First-principles data

Crystal, Symmetry, Case, Theory, Remark, Result, measured
TaTiSi, P-62m, -, PET-OMat-S (machine-learned potential), -, G_VRH 95.14 GPa; isotropic Young's modulus in the Voigt–Reuss–Hill (VRH) scheme 241.1 GPa; elastic modulus C11 304.1 GPa; elastic modulus C12 95.59 GPa; elastic modulus C13 130.2 GPa; elastic modulus C33 236.8 GPa, -
BaSb4O6, P4/mmm, -, MACE-MPA-0 (machine-learned potential), -, atomic volume 16.5 Å³/atom, -
kotulskite (PdTe), P63/mmc, +3.38% shear strain between [1-100] and [0001], HSE, -, calculated VBM–CBM gap 0.00 eV, "unstrained PdTe (NiAs type, P63/mmc): band gap 0 eV (a metal, no gap)"
SnGe5Si2, Pmm2, -, HSE, doubtful: it includes the strain energy of another functional's geometry, formation energy per atom 0.05 eV atom⁻¹, -
ordered Fe3Ga0.5Al0.5, P4/mmm, -, PBEsol+DMFT, -, calculated VBM–CBM gap 0.00 eV, -
Sc3TiPd4, I4/mmm, "+2% biaxial strain in the (001) plane, other dimensions held", rMS-RPBEl, -, average DOS within approximately ±0.2 eV of the Fermi level 0.837 states/eV per atom, -
MgHg2S3, Cm, atomic ordering with Imm2 symmetry, LAK, doubtful: it includes the strain energy of another functional's geometry, energy difference ΔE with respect to the Cc ordered configuration 0.235 meV per atom, -
Mg2Pb2SnSe5, I4/mmm, -, PET-OMAD-S (machine-learned potential), -, G_VRH 18.82 GPa; isotropic Young's modulus in the Voigt–Reuss–Hill (VRH) scheme 50.07 GPa; elastic modulus C11 80.44 GPa; elastic modulus C12 50.33 GPa; elastic modulus C13 17.14 GPa; elastic modulus C33 112.0 GPa, -
Ba2TlPCl2, P-6m2, "ε_biax = +4.5% in the (0001) plane, all other strains zero", DFT-LDA, -, calculated smallest direct gap 0.355 eV, -
InSiGe2C3N, Pm, -, DFT-LDA, -, electron effective mass m* 0.37 m0, -
Zn6Se5Te, P-3m1, -, r²SCAN, -, atomic volume 19.6 Å³/atom, -
NbB2, R-3m, -, HSE, -, average DOS within approximately ±0.2 eV of the Fermi level 0.101 states/eV per atom, -